DFT results

At the PBEsol+DMFT level, V_O⁰ (site 2 of 4) in FeLiSiO4 [Pc] (28-atom cell) shows a maximum PM-phase persistent d-shell moment of 4.717 Bohr magnetons and a highest instantaneous on-site magnetic moment of the d electrons of 4.743 Bohr magnetons.